Computed values

Formula; Case; Method; Remark; Dopant scattering potential for electrons (rms matrix element times cell volume, between states 1.15 Å⁻¹ apart and 0.13 eV from the band edge) [eV Å³]
Si (Fd-3m) substitutionally doped with 1.5×10²¹ cm⁻³ C (3.12 at.%); periodic array of neutral dopants, at the undoped r2SCAN lattice, no spin-orbit coupling; TASK on r2SCAN geometries; not checked against measurements; 25